PdAuSnBi in P3m1, (11-20) surface, d_slab = 8.6 Å | BLYP (remark: doubtful: it includes the strain energy of another functional's geometry) | surface energy σ: 0.46 J/m²
ZrTi4Co in P4/mmm, (110) surface, d_slab = 4.2 Å | DFT (r2SCAN) | surface energy σ: 1.72 J/m²
TiAlN2 in R-3m, (11-20) surface, d_slab = 7.2 Å | DFT-PBEsol | surface energy σ: 3.05 J/m²
BaAg2VS4 in I222, (010) surface, 3.5 Å film | hybrid DFT (HSE06) (remark: doubtful: it includes the strain energy of another functional's geometry) | surface energy σ: 0.18 J/m²